{"compound": "Nb4GaGe", "space_group": "P4/mcc", "system": "(101) surface, 4.0 Å film", "method": "DFT-r2SCAN", "work function [eV]": 4.28}
{"compound": "tetragonal SrTiO3", "space_group": "I4/mcm", "system": "N substituting for O (6-fold site), 1 in 24", "method": "SOGGA", "remark": "doubtful: it includes the strain energy of another functional's geometry", "substitution energy [eV]": 5.24}
{"compound": "CaPd2Zn2", "space_group": "#139", "system": "neutral B_i defect, vs. pure elements, 30 atoms/cell", "method": "DFT-PBEsol", "energy of formation [eV]": 0.83}
{"compound": "Mg2ScPd3", "space_group": "#123", "system": "neutral Pd_Mg defect, supercell of 24 atoms", "method": "DFT-HSE06", "density of states N(E) averaged over approximately EF ± 0.4 eV [states/eV per atom]": 0.353}
{"compound": "Ta3Ru", "space_group": "#223", "method": "DFT-r2SCAN", "density of states N(E) averaged over approximately EF ± 0.4 eV [states/eV per atom]": 0.585}
{"compound": "BeCd4Te5", "space_group": "#44", "system": "neutral V_Te defect (next to 1 Be), supercell of 30 atoms", "method": "GW (G0W0 from r²SCAN)", "calculated widest gap in the density of states around EF [eV]": 1.865, "calculated ε(lowest unoccupied) − ε(highest occupied) [eV]": 1.865}
{"compound": "La3BiO", "space_group": "#166", "system": "W_Bi defect, site fraction 1/7", "method": "PET-MAD-S 1.6 (machine-learned potential)", "substitution energy [eV]": 3.59}
{"compound": "NbAu2Ag", "space_group": "#123", "system": "(110) facet, film thickness 4.1 Å", "method": "DFT-PBEsol", "surface energy γ [J/m^2]": 1.60}